DFT results

C5H5BrNO4Re (space group P-1) (under 1 GPa) was studied in vdW-DF3-opt1, where its calculated energy band gap equals 2.85 eV.

VS2 (space group Pa-3) (spins up-up-down-down) was studied in PBEsol, where its maximum atom-resolved spin moment equals 2.153 Bohr magnetons and its total energy difference ΔE relative to the FM-initialised state equals 61.91 meV per V atom.

Within optB88-vdW, YLu2Au3 (space group P4/mmm) is found to have a ΔHf of -0.91 eV atom⁻¹.

Ti3Ru5 (space group Cmmm) was studied in r²SCAN, where its D(E) averaged from about 0.2 eV below to about 0.2 eV above EF equals 0.930 states/eV per atom.

Within rev-vdW-DF2, 3R-niobium disulfide ([11-20] axis strained uniaxially by +2%) is found to have a mean atomic volume of 19.4 Å3/atom.

B7PAs2Sb4 (space group R3m) was studied in HSE06, where its calculated energy band gap equals 1.12 eV.

Within r²SCAN, HgZn3S4 (space group P3m1) (+2% biaxial strain in the (0001) plane, other dimensions held) is found to have an electron effective mass m* of 0.15 m_0.

Within HSE06, Ti3Mo5 (space group P4/mmm) is found to have a D(E) averaged from about 0.2 eV below to about 0.2 eV above EF of 0.895 states/eV per atom.

Within AM05, lithium nitride (Li3N) (space group P6/mmm) (+2% (0001) biaxial strain, out-of-plane dimension fixed) is found to have an elastic strain energy of 3.790 meV/atom and a direction-averaged in-plane stress σip (positive for tension) of 2.759 GPa.

Within HSE06, BiMoN3 (space group Ama2) ([100] axis strained uniaxially by +1%) is found to have a lattice parameter a of 3.800 angstrom, a unit cell dimension b of 14.34 angstrom, a length of lattice vector c of 5.671 angstrom, a D_calc of 7.456 g/cm3, an avg. NN distance rNN of 1.933 angstrom and a min. N–1NN distance of 1.767 angstrom.

Li3AgY4Se8 (space group P-3m1) was studied in LDA (remark: doubtful: it includes the strain energy of another functional's geometry), where its ΔHf equals -1.59 eV atom⁻¹.

Y2Sc3Ga2N7 (space group I4mm) was studied in PBEsol, where its mean atomic volume equals 11.9 Å3/atom.